According to vdW-DF-cx, RbK2TlI4 (P2/m, no. 10) has a volume per atom of 45 Å³/atom.